SevenNet-l3i5 (machine-learned potential) run on NbMo₅ in Cmmm finished: formation energy = -0.07 eV atom⁻¹
LAK run on LiRhTe₂ in P3̄m1 (remark: doubtful: it includes the strain energy of another functional's geometry) finished: formation energy = -0.63 eV atom⁻¹
PBEsol run on Ba₃AlO₄F in I4/mcm finished: formation energy = -3.06 eV atom⁻¹
LAK run on CaScSb in P4/nmm (remark: doubtful: it includes the strain energy of another functional's geometry) finished: formation energy = -0.80 eV atom⁻¹
r²SCAN run on PoAlGaO₄ in I4̄m2 finished: formation energy = -1.88 eV atom⁻¹
WC run on Pt₃Sn₂S₂ in R3̄m (remark: doubtful: it includes the strain energy of another functional's geometry) finished: formation energy = -0.39 eV atom⁻¹
PET-MAD-S 1.6 (machine-learned potential) run on Hf₂AgGa in Fm3̄m finished: formation energy = -0.13 eV atom⁻¹
PBEsol run on TaZr₂S₅Se in P3m1 (remark: doubtful: it includes the strain energy of another functional's geometry) finished: formation energy = -1.27 eV atom⁻¹
PET-OMat-S (machine-learned potential) run on ordered Al₀.₅In₀.₃₇₅Ga₀.₁₂₅ in P4/mmm (remark: doubtful: it relaxed to a cell whose proportions differ from the given one's by over 8%) finished: formation energy = 0.15 eV atom⁻¹
HSE06 run on ordered Ga₀.₇₅Al₀.₂₅As₀.₇₅Sb₀.₂₅ in R3m finished: formation energy = -0.41 eV atom⁻¹
r²SCAN run on ordered Rb₀.₅K₀.₅TlAu₂Te₂ in C2/m finished: formation energy = -0.50 eV atom⁻¹
LAK run on Y₃InS in Pm3̄m finished: formation energy = -1.03 eV atom⁻¹